Calculated properties

| Crystal | System | Theory | Remark | Initial-state In 1s binding energy relative to the average for indium in the defect-free film [eV] | Defect-induced initial-state shift in the In 1s binding energy of the same atom [eV] |
|---|---|---|---|---|---|
| amorphous InGaZnO4 (cooled at 270 K/ps) | In atom (bonded to 4 O; to 5 O without the defect; 2.53 Å from the defect) at an O vacancy (charge +2; the missing O was bonded to 2 In and 2 Zn; nearest metals Zn at 1.6 Å, Zn at 1.9 Å, In at 2.5 Å, In at 2.6 Å and Ga at 3.0 Å) | r²SCAN | not checked against measurements; a learned potential made the glass; includes a lasting rearrangement of the glass; without the cell's charged background, about 0.2 eV higher per unit of positive charge; with the core hole its sign may differ | 0.22 | 0.07 |